Calculated properties

Pd₂CoMn (Pmmm) was studied in PBE, where its unit cell dimension a equals 2.768 angstrom, its cell length b equals 3.732 angstrom, its lattice parameter c equals 5.462 angstrom, its density ρ equals 9.615 g/cm³, its mean NN distance equals 2.682 angstrom and its minimum first-shell coordination distance d_min of Mn equals 2.711 angstrom.
Within PBE, InS (F4̄3m) is found to have a near-Fermi-level density of states (DOS, window half-width ≈ 0.2 eV) of 0.585 states/eV per atom, an average v_F of 4.616 10⁵ m/s and a total energy with respect to the Pnnm structure of 249.2 meV/atom.
GaCsSeTe (Pmm2) was studied in SevenNet-l3i5 (machine-learned potential), where its lowest zone-centre optic mode frequency (negative when imaginary) equals 31.38 cm-1.
As4Ga3AlN8 (P-4) was studied in PET-MAD-S 1.6 (machine-learned potential), where its lowest zone-centre optic mode frequency (negative when imaginary) equals -240.8 cm-1.